Q: What does PBE give for Ba6SrV10 (space group R-3m)?
A: The highest spin moment of any atom is 0.000 μB.

Q: What does PBEsol give for MnGeO3 (space group R3c)?
A: The highest spin moment of any atom is 3.966 μB.
Measurements on MnGeO3 (orthopyroxene (enstatite type), Pbca) find an ordered moment of 4.04 μB (for Mn, 4.2 K, second Mn sublattice, neutron diffraction).

Q: What does r2SCAN give for K4MnPtF12 (space group R-3m)?
A: The highest spin moment of any atom is 2.474 μB.

Task: estimate the HSE06 result for Nb4VSe8 (space group P63/mmc) (under 2 GPa pressure).
Answer: highest spin moment of any atom 1.894 μB

Q: What does MS2 give for MgCoO2 (space group Pmmm)?
A: The highest spin moment of any atom is 2.542 μB.

Q: What does LDA give for HfVCl8 (space group P2)?
A: The highest spin moment of any atom is 0.981 μB.

Task: estimate the WC result for LiVF3 (space group R-3) ((0001) in-plane biaxial strain of +0.5%).
Answer: highest spin moment of any atom 2.273 μB

Task: estimate the PBE+U result for Na2YV5O15 (space group Cmmm).
Answer: highest spin moment of any atom 0.000 μB

Task: estimate the PBE+U result for ZrVF6 (space group Fm-3m).
Answer: highest spin moment of any atom 2.654 μB

Q: What does mBJ give for rutile-type NiF2?
A: The highest spin moment of any atom is 1.870 μB.
When it is measured, the ordered moment is 2 μB (tetragonal, for Ni, 23 K).

Q: What does r2SCAN give for HfVO4 (space group Pc) (↑↓↑↓ spin stacking of (001) planes)?
A: The highest spin moment of any atom is 0.713 μB.

Q: What does MS2 give for elpasolite Rb2KCrF6?
A: The highest spin moment of any atom is 2.717 μB.

Task: estimate the r2SCAN result for CsRbVF7 (space group Pmmn).
Answer: highest spin moment of any atom 0.000 μB

Task: estimate the PBE result for Ni2Ti2N3F3 (space group R3) ((0001) in-plane biaxial strain of +1%).
Answer: highest spin moment of any atom 1.367 μB, ΔE vs. the undeformed cell 2.040 meV per atom and mean biaxial stress (tension positive) 3.090 GPa

Task: estimate the PBE+U result for Ca2GeCrO5 (space group Cm).
Answer: highest spin moment of any atom 3.730 μB

Q: What does PW91 give for ZrAl3-type MnPd3 (↑↓↑↓ spin stacking of (100) planes)?
A: The highest spin moment of any atom is 3.972 μB.
When MnPd3 (tetragonal, I4/mmm) is measured, the ordered moment is 4.1 μB (for Mn, 77 K).

Task: estimate the r2SCAN result for Ba2CrTeO6 (space group R-3m).
Answer: highest spin moment of any atom 2.870 μB

Task: estimate the optB86b-vdW+U result for ZnCr2O4 (space group Fd-3m) (remark: not the ground state).
Answer: highest spin moment of any atom 2.931 μB

Task: estimate the PBE+U result for Sr3Ti2MnO9 (space group P63/mmc).
Answer: highest spin moment of any atom 3.020 μB

Q: What does r2SCAN give for Na3Fe2F7 (space group I4/mmm)?
A: The highest spin moment of any atom is 3.650 μB.

Task: estimate the SCAN result for Li2NdIn (space group Fm-3m) (remark: not the ground state).
Answer: highest spin moment of any atom 2.795 μB

Task: estimate the PBE+U result for Ba2NiGe2O7 (space group P21212).
Answer: highest spin moment of any atom 1.800 μB

Q: What does PBE+U give for Na2MnC2O6 (space group P21/c)?
A: The highest spin moment of any atom is 4.630 μB.

Task: estimate the r2SCAN result for K2MnF6 (space group P63mc).
Answer: highest spin moment of any atom 2.820 μB